HSE06 hybrid DFT predicts that NiOs2O6 in P-31c, no. 163 has a band gap by HSE06 of 1.29 eV.